Calculated properties

DFT-HSE06 gives NaCuP6O16 (C2/m) a mean nearest-neighbour (NN) distance of sodium for a coordination number of 2 of 2.142 Å and a mean nearest-neighbour (NN) distance of copper for a coordination number of 2 of 1.895 Å.